Computed values

Within HSE06+D3(BJ), an O vacancy near the a-HfO2/monolayer-WSe2 interface (z = 3.5 Å into a-HfO2 (z = 0 at interface 2), bonding neighbors: 4 Hf) (remark: one site in one model; a metastable level; not converged with the cell's size; this method missed its lab check) is found to have a defect level (+1/0) above the valence band edge of monolayer WSe2 of 1.65 eV, a transition level below conduction band of monolayer WSe2 (+1/0) of 0.09 eV, a (+1/0) charge transition level above the VBM of amorphous HfO2 of 3.95 eV and an EC − Et (+1/0, a-HfO2) of 1.60 eV.